Ru2PS2Br [P21], +0.75% biaxial strain in the (001) plane by r2SCAN+SOC (remark: doubtful: the average over energy may be far from the value at the Fermi level itself, and can even change the other way) => density of states within about 0.4 eV of the Fermi energy 0.172 states/eV per atom